Simulation summary

Bi₂ZnB₂O₇ (Pba2, No. 32) was studied in RPBE, where its high-frequency dielectric constant ε∞ equals 4.49.